Calculated properties

When orthorhombic CoB (#62) (shear strain of +4.5% between the [001] and [010] directions) is calculated with HISS, the energy relative to the unstrained structure is 12.10 meV/atom and the shearing stress is 11.80 GPa.

When tetragonal AuCl (#141) (+3% (001) biaxial strain) is calculated with r²SCAN, the energy relative to the unstrained structure is 2.893 meV/atom and the half-trace of the in-plane stress tensor (compression negative) is 0.679 GPa.

We ran LDA on beta-cristobalite SiO2 (#122) (+0.8% (001) biaxial strain) and found that its energy relative to the unstrained structure is 0.170 meV/atom and its half-trace of the in-plane stress tensor (compression negative) is 0.288 GPa.

We ran r2SCAN+D3(BJ) on orthorhombic YTeBr (#59) (+2% (001) biaxial strain) and found that its energy relative to the unstrained structure is 7.428 meV/atom and its half-trace of the in-plane stress tensor (compression negative) is 1.651 GPa.

We ran LDA on monoclinic Sr2H4SeS3 (#8) (-1% [001] uniaxial strain) and found that its energy relative to the unstrained structure is 0.100 meV/atom and its σ (uniaxial, tension positive) is -0.156 GPa.

We ran vdW-DF2 on trigonal Mg2SiO4 (#164) (+1.2% [11-20] uniaxial strain) and found that its energy relative to the unstrained structure is 0.512 meV/atom and its σ (uniaxial, tension positive) is 1.384 GPa.

When trigonal Tl2ZrF6 (#164) (+1% (0001) biaxial strain) is calculated with vdW-DF2, the energy relative to the unstrained structure is 0.520 meV/atom and the half-trace of the in-plane stress tensor (compression negative) is 0.591 GPa.

We ran rVV10 on 3R-MoS2 (R3m) (+2.4% shear strain between [1-100] and [0001]) and found that its energy relative to the unstrained structure is 0.544 meV/atom and its shearing stress is 0.409 GPa.

When CaHgI2 (R-3m) (+4.5% biaxial strain in the (11-20) plane, other dimensions held) is calculated with rev-vdW-DF2, the energy relative to the unstrained structure is 10.16 meV/atom and the half-trace of the in-plane stress tensor (compression negative) is 0.754 GPa.

When Hf2N2Se (P63/mmc) (+0.75% biaxial strain in the (0001) plane) is calculated with PBEsol, the energy relative to the unstrained structure is 1.806 meV/atom and the half-trace of the in-plane stress tensor (compression negative) is 2.601 GPa.

When γ-Ni2SiO4 (+1.5% (111) biaxial strain) is calculated with PET-OMat-S (machine-learned potential), the energy relative to the unstrained structure is 4.819 meV/atom and the half-trace of the in-plane stress tensor (compression negative) is 5.288 GPa.

We ran r²SCAN on MgAl2O4 spinel (+1.6% [110] uniaxial strain) and found that its energy relative to the unstrained structure is 1.994 meV/atom and its σ (uniaxial, tension positive) is 4.418 GPa.